Crystal, Case, Theory, Remark, Defect level (+1/0) above EV of a-Al2O3 [eV]
vacant O site near the boundary between non-crystalline Al2O3 and non-crystalline SiO2, "interface 2, depth 4.1 Å into a-Al2O3, 3 aluminum neighbors", HISS, one site in one model; a metastable level in HSE06; includes a wider rearrangement of the stack; the carrier is trapped on other atoms nearby; the same calculation in HSE06 missed its lab check, 4.55